| Compound | Space group | Case | Functional | Remark | Result |
|---|---|---|---|---|---|
| Bi2Te3 | - | isolated sheet, -1% in-plane biaxial strain | PET-OMat-S+D3(BJ) (machine-learned potential) | without LO-TO splitting | highest Γ-point phonon frequency 152 1/cm |
| rhombohedral Lu2ScAlO6 | No. 148 | R-3 ordered phase, 36% dissimilar pairs | DFT-PBE | doubtful: it includes the strain energy of another functional's geometry | formation energy from the elements -3.3 eV per atom |
| HfSeO | - | isolated sheet, +2% in-plane biaxial strain | DFT-r2SCAN | doubtful | CBM depth below vacuum 2.2 eV |
| tetragonal PtZrP2 | No. 129 | - | DFT-r2SCAN | - | average volume per atom 16 Å3/atom |